Calculated properties

Q: What does r²SCAN on HSE06 geometries give for a substitutional N impurity at the O site next to a substitutional Si impurity at the Al site (N_O–Si_Al) in theta-alumina (charge +1, spin 1/2, on the Al site with 4 O at a mean 1.77 Å and the O site with 3 Al at a mean 1.79 Å, about C1 symmetry, nucleus: Al with 5 O at 1.87 to 2.00 Å and 1 N at 1.97 Å, 1.97 Å from the atom with the most spin) (remark: the isotropic part lacks core polarization)?
A: The isotropic ²⁷Al hyperfine coupling a is -23.5 MHz and the axial ²⁷Al hyperfine coupling b (A∥ = a + 2b) is 0.52 MHz.